Computed values

compound	symmetry	case	method	remark	result
tetragonal GaMoTi₂	P4/mmm	-	DFT (PBEsol)	without LO-TO splitting	highest-frequency Γ mode without LO–TO splitting 296 cm^-1
orthorhombic ordered Mg₀.₅Hg₀.₂₅Zn₀.₂₅Te	Pmm2	+1.6% biaxial strain in the (100) plane	hybrid DFT (HSE06)	-	calculated direct band gap 1.629 eV